PBEsol, with the gap widened to HSE06's run on TmAgTe2 (P3m1), carriers: holes (remark: 4f levels left out) finished: high-frequency dielectric constant with the band gap corrected to the HSE06 value = 9.0, static dielectric constant ε_0 with a scissor correction to the HSE06 gap = 17.4
PBEsol, with the gap widened to HSE06's run on AlTe (R3m), carriers: electrons finished: high-frequency dielectric constant with the band gap corrected to the HSE06 value = 7.2, static dielectric constant ε_0 with a scissor correction to the HSE06 gap = 8.7
PBEsol, with the gap widened to HSE06's run on Ba2AuBi (Fm-3m), carriers: holes finished: high-frequency dielectric constant with the band gap corrected to the HSE06 value = 19.8, static dielectric constant ε_0 with a scissor correction to the HSE06 gap = 35.4
PBEsol, with the gap widened to HSE06's run on delafossite CuGaO2, carriers: electrons finished: high-frequency dielectric constant with the band gap corrected to the HSE06 value = 5.0, static dielectric constant ε_0 with a scissor correction to the HSE06 gap = 9.6
PBEsol, with the gap widened to HSE06's run on GaSbSe (Pnma), carriers: holes finished: high-frequency dielectric constant with the band gap corrected to the HSE06 value = 11.5, static dielectric constant ε_0 with a scissor correction to the HSE06 gap = 14.6
PBEsol, with the gap widened to HSE06's run on chalcopyrite ZnSiSb2, carriers: electrons finished: high-frequency dielectric constant with the band gap corrected to the HSE06 value = 13.9, static dielectric constant ε_0 with a scissor correction to the HSE06 gap = 14.7
PBEsol, with the gap widened to HSE06's run on ordered CuAlTe1.5Se0.5 (C2) finished: high-frequency dielectric constant with the band gap corrected to the HSE06 value = 7.9, static dielectric constant ε_0 with a scissor correction to the HSE06 gap = 9.5
PBEsol, with the gap widened to HSE06's run on AgAl3As2Se2 (P-4m2) finished: high-frequency dielectric constant with the band gap corrected to the HSE06 value = 6.9, static dielectric constant ε_0 with a scissor correction to the HSE06 gap = 9.1
PBEsol, with the gap widened to HSE06's run on GaAlSb2 (P-4m2) finished: high-frequency dielectric constant with the band gap corrected to the HSE06 value = 12.1, static dielectric constant ε_0 with a scissor correction to the HSE06 gap = 13.4
PBEsol, with the gap widened to HSE06's run on cubic Hf3N4 finished: high-frequency dielectric constant with the band gap corrected to the HSE06 value = 9.5, static dielectric constant ε_0 with a scissor correction to the HSE06 gap = 39.1
PBEsol, with the gap widened to HSE06's run on ZnBe3Se4 (P-43m) finished: high-frequency dielectric constant with the band gap corrected to the HSE06 value = 5.7, static dielectric constant ε_0 with a scissor correction to the HSE06 gap = 7.9
PBEsol, with the gap widened to HSE06's run on ordered Cd0.25Zn0.75Se (P63mc), carriers: electrons finished: high-frequency dielectric constant with the band gap corrected to the HSE06 value = 6.2, static dielectric constant ε_0 with a scissor correction to the HSE06 gap = 9.2